- LaNi3PdGa [P2/m]: DFT-r2SCAN shear modulus G 56 GPa, modulus of elasticity 147 GPa
- Zn₂Y₅ [C2/c]: DFT-r2SCAN shear modulus G 15 GPa, modulus of elasticity 40 GPa
- ZrHf₂Sb [Cmcm]: DFT-r2SCAN shear modulus G 35 GPa, modulus of elasticity 94 GPa
- GeSbTe₃ [R3m]: r2SCAN+rVV10 shear modulus G 11 GPa, modulus of elasticity 29 GPa
- GdGa [Cmcm]: DFT-r2SCAN shear modulus G 40 GPa, modulus of elasticity 100 GPa
- NdNiGe [Pnma]: DFT-r2SCAN shear modulus G 45 GPa, modulus of elasticity 114 GPa
- AlInCu₂Se₃S [P1]: r2SCAN+rVV10 shear modulus G 27 GPa, modulus of elasticity 73 GPa
- HfIn [P4/mmm]: DFT-r2SCAN shear modulus G 60 GPa, modulus of elasticity 152 GPa
- B2 LuAu [Pm-3m]: DFT-r2SCAN shear modulus G 41 GPa, modulus of elasticity 108 GPa
- Ga₂PdCa [Cmcm]: r2SCAN+rVV10 shear modulus G 32 GPa, modulus of elasticity 85 GPa
- ZnZrNb2O8 [C2/c]: r2SCAN+rVV10 shear modulus G 60 GPa, modulus of elasticity 160 GPa
- A15 BiNb₃: DFT-r2SCAN shear modulus G 70 GPa, modulus of elasticity 184 GPa
- samarium disilicate (Sm₂Si₂O₇) [Fd3̄m]: DFT-r2SCAN shear modulus G 130 GPa, modulus of elasticity 329 GPa
- SnHf₃O₈ [P1̄]: r2SCAN+rVV10 shear modulus G 80 GPa, modulus of elasticity 212 GPa
- cubic perovskite strontium zirconate: r2SCAN+rVV10 shear modulus G 99 GPa, modulus of elasticity 249 GPa; vs experimental value: SrZrO3 (perovskite, Pnma): Young's modulus 170 GPa
- FeCu₃S₄ [I4̄2m]: DFT-r2SCAN shear modulus G 22 GPa, modulus of elasticity 61 GPa